wurtzite-type AlN with zinc substituted on 4.17% and hafnium on 4.17% of the cation sites (zero external stress, random alloy modelled by one Al₄₄Zn₂Hf₂N₄₈ SQS, no domain walls) was studied in DFT-LDA (remark: not checked against measurements), where its e33 equals 1.77 C/m², its e31 equals -0.68 C/m², its e15 equals -0.36 C/m² and its clamped-film piezoelectric coefficient e31,f equals -1.30 C/m². an As_2O≡Ga• centre near the interface of Al₂O₃ on Ga-terminated GaAs(001) (0.5 Å into the GaAs from interface 2, the lower cation-terminated (001) face of GaAs against Al2O3, total charge +1, reaction: Ga-H + H in a bond of the channel → bare Ga + H2) was studied in DFT (r2SCAN) (remark: one path at one site in one model; the bonds that change differ from those named; not checked against measurements), where its reverse barrier equals 1.10 eV. the pre-reaction complex of the gas-phase reaction SiCl₃(CH₂CH₂CH₃) + Si(NH₂)(OSiH₃)₃ → Si(OSiH₃)₃(NHSiCl₂(CH₂CH₂CH₃)) + HCl (singlet; second reactant: a molecular model of an amino group on oxide; surface modeled: silicon oxynitride) was studied in r²SCAN-D4//ωB97X-D3(BJ) (remark: not checked against measurements), where its H − H(separated reactants) at 298 K equals -21.6 kJ mol⁻¹. Within LAK on r²SCAN geometries, an O atom (neighbours Ga at 1.85 Å (which has 4 O), Zn at 2.00 Å (4 O), In at 2.09 Å (6 O), Zn at 2.14 Å (5 O); 2.42 Å from the defect) at interstitial H (charge -1; as H on metal; nearest metals Zn at 1.6 Å, Zn at 1.7 Å, Ga at 2.5 Å, Ga at 2.8 Å and In at 3.5 Å) in amorphous InGaZnO4 (remark: such values missed their lab check; a learned potential made the glass; usually not the lowest form at this charge; includes a lasting rearrangement of the glass) is found to have a ¹⁷O quadrupolar coupling constant C_Q of -2.25 MHz and an asymmetry parameter η of the electric field gradient tensor of 0.30. Within DFT (r2SCAN), the bcc Nb(110) / bcc Mo(110) junction (listed from the bottom up, strained by up to 2.4%, close-packed rows parallel) (remark: an idealized interface) is found to have a d_interlayer (bottom Nb/top Mo) of 2.26 Å and a minimum Nb–Mo separation between the underlying Nb and the overlying Mo of 2.78 Å. Within PBE0-D3(BJ)/SMD//B3LYP-D4, the aqueous cleavage of the Si-N bond of Si(NHSiH3)(NH2)2-NH2 (a cluster model of silicon nitride) by HF2⁻ (3 further explicit waters, etchant at 1 mol/L, associative path) (remark: this method missed its lab check; ωB97M-V's Si-N barriers are far below those from measured etch rates) is found to have a ΔG‡(25 °C, largest rise from reactants or any earlier minimum) of 33.9 kJ mol⁻¹ and a per-bond log10 TST rate (rate in s⁻¹) for 1 M etchant at T = 25 °C of 6.9. Within r²SCAN-D4/SMD//B3LYP-D4, the aqueous cleavage of the Ge-H bond of GeH3-H by HF2⁻ (3 further explicit waters, etchant at 1 mol/L, direct path with no adduct) (remark: this method missed its lab check; ωB97M-V's barriers for Ge and SiGe are far above those from measured etch rates) is found to have a ΔG‡(25 °C, largest rise from reactants or any earlier minimum) of 115.2 kJ mol⁻¹ and a per-bond log10 TST rate (rate in s⁻¹) for 1 M etchant at T = 25 °C of -7.4. Within r²SCAN+rVV10 on r²SCAN geometries, the recoil ejection of Br from the surface of (100) face of silicon, 2×1 reconstructed and covered with one hydrogen per dimer atom, after 3.4 hydrogen atoms per square nanometer are swapped for bromine (PKA: outermost Br with 1 Br–Si bond to the surface, direction: outward normal, cell: 1.18 nm², temperature: 0 K) (remark: the same calculation in r2SCAN missed its lab check on differences between elements' cohesive energies) is found to have an E_removal (neutral Br to infinite separation, unrelaxed) of 3.78 eV. Within hybrid DFT (HSE06), a tungsten dopant on a hafnium site (W_Hf) in monoclinic HfO₂ in P2₁/c (total magnetic moment 0 μB for q = +2 and 1 μB for q = +1) (remark: the host also self-traps holes; such barriers missed their lab check, and real ones can be far lower) is found to have an Eb,p (classical, CC diagram, q = +1 before capture) of 1.14 eV and a nonradiative hole capture barrier in the Marcus approximation, charge state +1 before capture of 0.96 eV. Within r²SCAN + Boltzmann transport, θ-CuAl₂(110) (Al-term.) + 1 Si(ads) per cell (cut with its top layer 1.35 Å above the next (Al) layer, termination variant 1, 163 Å² surface cell) (remark: this method missed its lab check on pure metals) is found to have a diffuse scattering fraction 1 - p (0 for specular scattering) of 0.575, a dρ/d(1/t) per surface in the thick-film limit, averaged over transport directions of 7.52 μΩ cm nm, a resistivity size-effect coefficient per surface, Δρ × t, thick-film limit, transport along [001] of 6.99 μΩ cm nm, a resistivity size-effect coefficient per surface, Δρ × t, thick-film limit, transport along [11̄0] of 8.06 μΩ cm nm, a σd (diffuse scattering, per defect) of 30.7 Å² and a Δ(ρd) at 1 defect/nm², relative to the clean surface of 4.02 μΩ cm nm. Within transition-state theory on HSE06-D3(BJ)//r²SCAN+rVV10, the etch step (*O)2Si(OH)2 + HF(g) → (*O)2SiF(OH) + H2O(g) (HF replacing OH, with a neighbouring group of the surface as the proton's relay) on amorphous SiO₂ surface with 4.1 OH nm⁻² (starting geometry around one Si atom: Si-O bonds of 1.60, 1.63, 1.64 and 1.64 Å, in a cell of 1.45 nm²) (remark: r2SCAN+rVV10 missed its lab check on barriers; one patch of a glass that a learned potential made; one site of one small amorphous model; the surface is metastable, as it has a lower form) is found to have a log10 of the rate of passing over the activation barrier in s⁻¹ per available site, gas reactant at 1 Torr, 250 °C of -0.4, a log10 of the rate of passing over the activation barrier in s⁻¹ per available site, gas reactant at 1 Torr, 600 °C of 0.4, a log10 of the rate constant (s⁻¹) from the adsorbed state at 25 °C of -4.0, a log10 of the rate constant (s⁻¹) from the adsorbed state at 250 °C of 2.5 and a log10 of the rate constant (s⁻¹) from the adsorbed state at 600 °C of 5.9. the aqueous-phase H₂O₂ oxidation of the Si(SiH₃)₂(OH)-SiH₃ cluster model of Si at its Si-Si bond (1 M etchant, +3 explicit H2O, multi-step oxidation) was studied in ωB97M-V/SMD//B3LYP-D4 (remark: this method missed its lab check), where its ΔG‡(25 °C, largest rise from reactants or any earlier minimum) equals 103.2 kJ mol⁻¹, its per-bond log10 TST rate (rate in s⁻¹) for 1 M etchant at T = 25 °C equals -5.3 and its log_10 of the second-order transition-state theory rate constant per bond in M⁻¹ s⁻¹ (25 °C, dilute limit) equals -5.3. the gas-phase dissociative electron attachment e⁻ + InMe2(OMe) → InMe(OMe)⁻ + CH3 was studied in CCSD(T)//ωB97X-D3(BJ) (remark: not checked against measurements), where its thermochemical threshold Eth(0 K) equals 0.86 eV. the gas-phase reaction CH2Br2 → CHBr2 + H was studied in a collision-limit estimate on CCSD(T)//PBE0-D3(BJ) (remark: not checked against measurements), where its upper-limit estimate of log10(k∞ / s⁻¹) at T = 200 °C equals -27.7, its upper-limit estimate of log10(k∞ / s⁻¹) at T = 300 °C equals -19.8 and its upper-limit estimate of log10(k∞ / s⁻¹) at T = 400 °C equals -14.3. Within DFT (r2SCAN), substitutional Sb at the Σ5(210)[001] symmetric tilt grain boundary in fcc Cu (one Sb per 0.14 nm² of grain boundary, 0 K tensile test along the boundary normal without Poisson contraction, 30-site bicrystal, smallest width 3.6 Å, boundary separation 12 Å, strain referenced to the pristine bicrystal length, tensile positive) (remark: not fully relaxed) is found to have a normal stress σ at a strain of 19.5% of 8.3 GPa and a normal stress σ at a strain of 21% of 9.5 GPa. Within HSE06 on r²SCAN+rVV10 geometries, wurtzite Al0.83Sc0.17N with Ga on 33.3% of the cation sites (stress-free, one quasi-random Al24Ga16Sc8N48 cell, lowest unconstrained path found for polarization reversal in 48 formula units) is found to have a calculated Eg (at the transition state) of 4.02 eV.